Simulation summary

Within r2SCAN meta-GGA, YPtCu (space group Cmcm) is found to have a calculated SOC-corrected band gap of 0.00 eV. Ca3Ga2Ge4 (space group C2/m) was studied in r2SCAN meta-GGA, where its bulk modulus B_0 equals 56 GPa. Within r2SCAN meta-GGA, SrCaMg (space group P4/nmm) is found to have a Sr 4d partial density of states at the Fermi level per eV per Sr atom of 1.08 and a Ca 3d partial density of states at the Fermi level per eV per Ca atom of 0.79. VWO4 (space group Pbcn) was studied in r2SCAN+U, where its magnetisation μ_0M equals 0.55 T and its spin polarization at E_F equals 100 %.